With WC, we obtain for MoRu2Si (P4/mmm) an electronic density of states near the Fermi level (within about 0.2 eV) of 0.604 states/eV per atom and a Fermi-surface average of v_F of 5.138 10⁵ m/s.
Calculations on Ca4La4IrRu (I4/mmm) ((001) in-plane biaxial strain of +0.5%) with PET-OMat-S (machine-learned potential) yield an atomic volume of 37 Å³/atom.
With HISS, we obtain for WMoTiC3 (P-6) a minimum optical phonon frequency ω_min at the Γ point (imaginary modes negative) of 152.0 cm⁻¹.
With r²SCAN, we obtain for AgInSn (Ima2) an electronic density of states near the Fermi level (within about 0.2 eV) of 0.389 states/eV per atom, a polarization-averaged intraband plasma energy of 6.944 eV and a ρ × λ (directional average) of 11.32 10⁻¹⁶ Ω m².
With r²SCAN, we obtain for Ca4AsSbO (I4mm) ((100) in-plane biaxial strain of +0.8%) a minimum optical phonon frequency ω_min at the Γ point (imaginary modes negative) of 89.26 cm⁻¹.
With vdW-DF, we obtain for ScW5 (Cmmm) an atomic volume of 17 Å³/atom.
With PBEsol+SOC, we obtain for VCu2 (P6/mmm) an electronic density of states near the Fermi level (within about 0.2 eV) of 0.401 states/eV per atom.
With HSE06, we obtain for BaCa2SrNb2O9 (P-3m1) (remark: doubtful) a hole effective mass (harmonic mean over directions) of 1.867 m_e.
With r²SCAN, we obtain for SrAg3Ga (I4mm) an atomic volume of 23 Å³/atom.
With r2SCAN+D3(BJ)-ATM, we obtain for α-Sr2VO4 ((100) in-plane biaxial strain of +2.4%) an electronic density of states near the Fermi level (within about 0.2 eV) of 0.275 states/eV per atom, a degree of spin polarisation around E_F of 98.35 %, a maximum site-projected spin moment of 0.855 μB, a strain energy of 12.72 meV per atom and a ⟨σ_∥⟩ (tension positive) of 6.248 GPa.
With r²SCAN, we obtain for Al3P2As (Pmm2) an atomic volume of 21 Å³/atom.
With r²SCAN, we obtain for stannite Cu2HgSnSe4 (+3% shear, axes [001] and [110]) a minimum optical phonon frequency ω_min at the Γ point (imaginary modes negative) of 35.83 cm⁻¹.